DFT results

Cs2 Ni3 S4 (Fmmm, orthorhombic), neutral sulfur self-interstitial (S_i), 36-atom host supercell, chemical potentials taken from the elemental phases
functional: PBEsol
ΔEf: 0.49 eV

InAlAsSb (Pmn21), (100) surface, 19.5 Å film
functional: PBEsol
ionization potential (IP): 4.88 eV